Calculated properties

clean AlN(10$\bar{1}$0), ordered monolayer of the carboxylic acid C13H26O2 (R-COOH → RCOO* + H*, R = dodecyl, H* on a surface anion), Γ = 3.24 molecules nm⁻², 1/cell
functional: rev-vdW-DF2
remark: this kind of calculation missed its lab check; such changes were mostly too negative
coating-induced work function change Δφ from the vacuum level shift under flat-band conditions: -1.50 eV

bare CoSi2(111), ending in a Si-Co-Si trilayer, ordered monolayer of the amine C18H39N (R-NH2 → RNH2*, R = octadecyl), Γ = 4.1 molecules nm⁻², 2/cell
functional: optB88-vdW on rev-vdW-DF2 geometries
remark: this kind of calculation missed its lab check; such changes were mostly too negative; noisy by about 0.05 eV; not every molecule is bonded to the surface
ΔWF upon coating: -2.42 eV

bare Ir(111), ordered monolayer of the amine C6H7N (R-NH2 → RNH2*, R = phenyl), 3.93 molecules per nm², 2 per cell
functional: optB88-vdW on rev-vdW-DF2 geometries
remark: this kind of calculation missed its lab check; such changes were mostly too negative; noisy by about 0.05 eV
ΔWF upon coating: -2.63 eV

bare monoclinic WO3(001), ordered monolayer of C6H6O (R-OH → RO* + H*, R = phenyl, H* on a surface anion), 1.84 molecules per nm², 1 per cell
functional: r2SCAN+rVV10 on rev-vdW-DF2 geometries
remark: this kind of calculation missed its lab check; such changes were mostly too negative; protons moved, so the layer isn't quite the equation's product
coating-induced work function change Δφ from the vacuum level shift under flat-band conditions: -0.93 eV

pristine Ta(110), ordered monolayer of the amine C10H6F17N (R-NH2 → RNH2*, R = 1H,1H,2H,2H-perfluorodecyl), Γ = 2.61 molecules nm⁻², 1/cell
functional: r2SCAN+rVV10 on rev-vdW-DF2 geometries
remark: this kind of calculation missed its lab check; such changes were mostly too negative
ΔWF upon coating: -1.54 eV

bare RuAl(110), ordered monolayer of the thiol C12H23F3S (R-SH → RS* + ½ H2, R = 12,12,12-trifluorododecyl), 3.99 molecules per nm², 1 per cell
functional: rev-vdW-DF2
remark: this kind of calculation missed its lab check; r2SCAN+rVV10's magnetism here may be an artefact; such changes were mostly too negative
ΔWF upon coating: -0.03 eV

pristine Ni(111), ordered monolayer of the carboxylic acid C13H26O2 (R-COOH → RCOO* + ½ H2, R = dodecyl), Γ = 4.81 molecules nm⁻², 1/cell
functional: BEEF-vdW on rev-vdW-DF2 geometries
remark: this kind of calculation missed its lab check; such changes were mostly too negative
ΔWF upon coating: -1.35 eV

pristine Ru(0001), ordered monolayer of the carboxylic acid C7HF5O2 (R-COOH → RCOO* + ½ H2, R = pentafluorophenyl), Γ = 3.17 molecules nm⁻², 2/cell
functional: rev-vdW-DF2
remark: this kind of calculation missed its lab check; such changes were mostly too negative
ΔWF upon coating: -0.06 eV

pristine Cu(100), ordered monolayer of the alkyne C8H6 (R-C≡CH → RCC* + ½ H2, R = phenyl), Γ = 5.26 molecules nm⁻², 2/cell
functional: optB88-vdW on rev-vdW-DF2 geometries
remark: this kind of calculation missed its lab check; such changes were mostly too negative; noisy by about 0.05 eV
ΔWF upon coating: -1.66 eV

uncoated rutile-phase TiO$_2$(110), ordered monolayer of the sulfonic acid C12H26O3S (R-SO3H → RSO3* + H*, R = dodecyl, H* on a surface anion), Γ = 5.23 molecules nm⁻², 2/cell
functional: BEEF-vdW on rev-vdW-DF2 geometries
remark: this kind of calculation missed its lab check; sensitive to the slab's thickness; such changes were mostly too negative; not every molecule is bonded to the surface; protons moved, so the layer isn't quite the equation's product
coating-induced work function change Δφ from the vacuum level shift under flat-band conditions: -1.08 eV

clean hexagonal La$_2$O$_3$(0001), ordered monolayer of the alcohol C10H5F17O (R-OH → RO* + H*, R = 1H,1H,2H,2H-perfluorodecyl, H* on a surface anion), Γ = 2.49 molecules nm⁻², 1/cell
functional: rev-vdW-DF2
remark: this kind of calculation missed its lab check; such changes were mostly too negative; includes a rearrangement of the surface
coating-induced work function change Δφ from the vacuum level shift under flat-band conditions: -1.10 eV

clean ZrN(100), ordered monolayer of the phosphonic acid C4H11O3P (R-PO(OH)2 → RPO3H* + ½ H2, R = butyl), Γ = 3.82 molecules nm⁻², 2/cell
functional: BEEF-vdW on rev-vdW-DF2 geometries
remark: this kind of calculation missed its lab check; such changes were mostly too negative
ΔWF upon coating: 0.26 eV

pristine Al(111), ordered monolayer of the thiol C11H24S (R-SH → RS* + ½ H2, R = undecyl), Γ = 4.15 molecules nm⁻², 2/cell
functional: optB88-vdW on rev-vdW-DF2 geometries
remark: this kind of calculation missed its lab check; such changes were mostly too negative; noisy by about 0.05 eV; a thicker slab binds a little more weakly
ΔWF upon coating: -0.77 eV

bare monoclinic ZrO2(-111), ordered monolayer of the thiol C6HF5S (R-SH → RS* + H*, R = pentafluorophenyl, H* on a surface anion), 2.25 molecules per nm², 1 per cell
functional: rev-vdW-DF2
remark: this kind of calculation missed its lab check; such changes were mostly too negative
coating-induced work function change Δφ from the vacuum level shift under flat-band conditions: 0.24 eV

pristine Co(0001), ordered monolayer of the phosphonic acid C10H6F17O3P (R-PO(OH)2 → RPO3H* + ½ H2, R = 1H,1H,2H,2H-perfluorodecyl), Γ = 2.72 molecules nm⁻², 1/cell
functional: BEEF-vdW on rev-vdW-DF2 geometries
remark: this kind of calculation missed its lab check; such changes were mostly too negative
ΔWF upon coating: -0.62 eV

clean TiC(100), ordered monolayer of the carboxylic acid C7H6O2 (R-COOH → RCOO* + ½ H2, R = phenyl), Γ = 3.57 molecules nm⁻², 1/cell
functional: rev-vdW-DF2
remark: this kind of calculation missed its lab check; such changes were mostly too negative
ΔWF upon coating: -0.77 eV

pristine Pt(111), ordered monolayer of the phosphonic acid C11H23O3P (R-PO(OH)2 → RPO3H* + ½ H2, R = undec-10-enyl), Γ = 5 molecules nm⁻², 1/cell
functional: r2SCAN+rVV10 on rev-vdW-DF2 geometries
remark: this kind of calculation missed its lab check; such changes were mostly too negative; includes a rearrangement of the surface
ΔWF upon coating: -1.86 eV

hydroxylated wurtzite ZnO(0001), with 5.6 bridging OH per nm², ordered monolayer of the aminosilane C16H37NSi (O-H* + R-SiMe2(NMe2) → O-SiMe2R* + HNMe2, R = dodecyl), Γ = 2.22 molecules nm⁻², 2/cell
functional: r2SCAN+rVV10 on rev-vdW-DF2 geometries
remark: this kind of calculation missed its lab check; the polar slab has an unscreened field; such changes were mostly too negative
coating-induced work function change Δφ from the vacuum level shift under flat-band conditions: 0.69 eV

clean GaN(10$\bar{1}$0), ordered monolayer of the carboxylic acid C19H38O2 (R-COOH → RCOO* + H*, R = octadecyl, H* on a surface anion), Γ = 2.43 molecules nm⁻², 2/cell
functional: BEEF-vdW on rev-vdW-DF2 geometries
remark: this kind of calculation missed its lab check; such changes were mostly too negative
coating-induced work function change Δφ from the vacuum level shift under flat-band conditions: -1.01 eV

pristine Ti(0001), ordered monolayer of the thiol C6H6S (R-SH → RS* + ½ H2, R = phenyl), Γ = 3.37 molecules nm⁻², 1/cell
functional: r2SCAN+rVV10 on rev-vdW-DF2 geometries
remark: this kind of calculation missed its lab check; r2SCAN+rVV10's magnetism here may be an artefact; such changes were mostly too negative; a ring has leant over, and binds through its carbons; without spin, though the layer may be magnetic
ΔWF upon coating: -1.27 eV

bare WC(0001), ending in W, ordered monolayer of the carboxylic acid C13H26O2 (R-COOH → RCOO* + ½ H2, R = dodecyl), Γ = 5.47 molecules nm⁻², 2/cell
functional: r2SCAN+rVV10 on rev-vdW-DF2 geometries
remark: this kind of calculation missed its lab check; such changes were mostly too negative; a carboxylate has bent over, and binds through its carbon too
ΔWF upon coating: -1.42 eV

pristine W(110), ordered monolayer of the carboxylic acid C12H22O2 (R-COOH → RCOO* + ½ H2, R = undec-10-enyl), Γ = 3.54 molecules nm⁻², 1/cell
functional: BEEF-vdW on rev-vdW-DF2 geometries
remark: this kind of calculation missed its lab check; such changes were mostly too negative; a carboxylate has bent over, and binds through its carbon too
ΔWF upon coating: -0.78 eV

OH-terminated 4H-SiC(0001), one OH per outermost Si atom, ordered monolayer of the silanetriol C6H7F9O3Si (O-H* + R-Si(OH)3 → O-Si(OH)2R* + H2O, R = 1H,1H,2H,2H-perfluorohexyl), Γ = 2.44 molecules nm⁻², 1/cell
functional: optB88-vdW on rev-vdW-DF2 geometries
remark: this kind of calculation missed its lab check; on the hexagonally stacked one of this polytype's two terraces; such changes were mostly too negative; the silanes aren't cross-linked; the uncoated slab has two close forms, which differ in work function
coating-induced work function change Δφ from the vacuum level shift under flat-band conditions: 1.66 eV

bare Ag(111), ordered monolayer of the alcohol C8H18O (R-OH → RO* + ½ H2, R = octyl), 3.97 molecules per nm², 2 per cell
functional: rev-vdW-DF2
remark: this kind of calculation missed its lab check; such changes were mostly too negative
ΔWF upon coating: -0.79 eV